First-principles data

formula	space group	functional	result
ordered Cs1.5K0.5CoCl4	P-3m1	HSE06	calculated minimum direct band gap 4.65 eV
K2PaSe3	C2/m	HSE06	calculated minimum direct band gap 2.52 eV
Tl3Co2F7	C2	HSE06	calculated minimum direct band gap 4.30 eV; calculated fundamental gap including spin–orbit effects 4.14 eV
K2TlNpCl6	P21/c	HSE06	calculated minimum direct band gap 3.73 eV
CaMoON2	P1	r2SCAN	calculated minimum direct band gap 1.33 eV
Na2CrTi2Te6	P-1	HSE06	calculated minimum direct band gap 0.67 eV
Gd3Fe4AmO12	Pm	HSE06	calculated minimum direct band gap 3.17 eV
Na2LiPSe4	I-4	HSE06	calculated minimum direct band gap 2.30 eV; calculated fundamental gap including spin–orbit effects 2.24 eV
CeClF2	Cmcm	r²SCAN+U	calculated minimum direct band gap 1.83 eV
TlCoScCl6	C2	HSE06	calculated minimum direct band gap 3.92 eV; calculated fundamental gap including spin–orbit effects 3.90 eV
Mn2Sb3O5I3	P-1	HSE06	calculated minimum direct band gap 2.81 eV; calculated fundamental gap including spin–orbit effects 2.70 eV
CsNpVBr6	P312	r²SCAN+U	calculated minimum direct band gap 2.72 eV; calculated fundamental gap including spin–orbit effects 2.75 eV